{"compound": "PtNa2H6", "space_group": "Fm-3m", "method": "SCAN", "calculated band gap [eV]": 3.97}
{"compound": "ordered In0.25Ga0.75As0.25P0.25Sb0.5(010)", "space_group": "Cm", "system": "slab thickness = 4.2 Å", "method": "r2SCAN", "remark": "doubtful: it includes the strain energy of another functional's geometry", "surface energy [J/m2]": 0.45}
{"compound": "PdAs2", "space_group": "Pa-3", "method": "r2SCAN", "formation energy from the elements [eV/atom]": -0.36}
{"compound": "FeNi(11-20)", "space_group": "P-6m2", "system": "slab thickness = 6.2 Å", "method": "r2SCAN", "WF [eV]": 4.14}